Q: What does DFT-r2SCAN give for GaSc₂YN (P4/mmm)?
A: The formation energy is -1.21 eV per atom.

Task: estimate the DFT-r2SCAN result for AlZnCuV (P4mm).
Answer: formation energy -0.20 eV per atom